Computed values

According to rev-vdW-DF2, an ordered monolayer of the sulfonic acid C12H26O3S (R-SO3H → RSO3* + ½ H2, R = dodecyl) on bare W(110) substrate (remark: this kind of calculation missed its lab check) has a SAM packing density with the lowest energy per adsorbate (3.54 vs 4.04 vs 4.72) of 4.72 molecules/nm².
At the optB88-vdW on rev-vdW-DF2 geometries level, an ordered monolayer of the amine C12H27N (R-NH2 → RNH2*, R = dodecyl) on clean (-111) surface of monoclinic HfO<sub>2</sub> (remark: this kind of calculation missed its lab check) shows a grafting density σ with the lower energy per molecule (tested at 2.29 and 4.58) of 2.29 molecules/nm².
According to r²SCAN+rVV10 on rev-vdW-DF2 geometries, an ordered monolayer of the alcohol C12H26O (R-OH → RO* + H*, R = dodecyl, H* on a surface anion) on clean anatase TiO<sub>2</sub>(101) surface (remark: this kind of calculation missed its lab check; at one density or more, protons moved, so the layer isn't quite the equation's product) has a SAM packing density with the lowest energy per adsorbate (2.58 vs 3.45 vs 5.17) of 5.17 molecules/nm².
According to r²SCAN+rVV10 on rev-vdW-DF2 geometries, an ordered monolayer of the thiol C10H5F17S (R-SH → RS* + ½ H2, R = 1H,1H,2H,2H-perfluorodecyl) on bare Cu(100) substrate (remark: this kind of calculation missed its lab check; without the metal adatoms that real thiolates bind) has a SAM packing density with the lowest energy per adsorbate (2.25 vs 2.63 vs 3.16) of 2.63 molecules/nm².
According to r²SCAN+rVV10 on rev-vdW-DF2 geometries, an ordered monolayer of the thiol C11H24OS (R-SH → RS* + H*, R = 11-hydroxyundecyl, H* on a surface anion) on unfunctionalized Cu<sub>2</sub>O(111) (remark: this kind of calculation missed its lab check; a non-stoichiometric surface may be more stable; at one density or more, the molecules pull a cation off the surface, and may etch it; at one density or more, includes a rearrangement of the surface) has a grafting density σ with the lower energy per molecule (tested at 3.23 and 4.84) of 4.84 molecules/nm².
At the BEEF-vdW on rev-vdW-DF2 geometries level, an ordered monolayer of the amine C8H19N (R-NH2 → RNH2*, R = octyl) on clean (-111) surface of monoclinic ZrO<sub>2</sub> (remark: this kind of calculation missed its lab check) shows a grafting density σ with the lower energy per molecule (tested at 2.25 and 4.51) of 2.25 molecules/nm².
At the optB88-vdW on rev-vdW-DF2 geometries level, an ordered monolayer of the thiol C4H10S (R-SH → RS* + H*, R = butyl, H* on a surface anion) on clean (001) surface of monoclinic WO<sub>3</sub> (remark: this kind of calculation missed its lab check; at one density or more, protons moved, so the layer isn't quite the equation's product) shows a grafting density σ with the lower energy per molecule (tested at 1.84 and 3.69) of 3.69 molecules/nm².